We ran r²SCAN on tetragonal Au₃Al (P4/mmm, tetragonal) and found that its E_form is -0.17 eV per atom.
We ran r2SCAN+SOC on rhombohedral Mg₂Pb₃S₅ (R3̄m, rhombohedral) and found that its calculated energy band gap is 0.15 eV.